DFT results

crystal; case; method; remark; outward kinetic energy left to the W once it has escaped (estimated after a recoil of 11.67 eV) [eV]; outward kinetic energy left to the W once it has escaped (estimated after a recoil of 13.56 eV) [eV]
initially bare W(110), then modified (added F: 4.7 per nm²); recoil ejection of W from the surface, kick along the outward normal to the W atom, which has 10 W-W and 1 W-F bonds to the surface and lies 1.59 Å below the highest atom, 0.85 nm² cell at 0 K; r²SCAN molecular dynamics; "not checked against measurements; the free atom's calculated spin isn't the real one's"; 0.69; 2.67